Calculated properties

Within MACE-MPA-0 (machine-learned potential), a neutral Co vacancy in FeCoNiAl (F-43m) (relative to the pure elements, supercell of 32 atoms) is found to have a ΔE_f of 1.17 eV.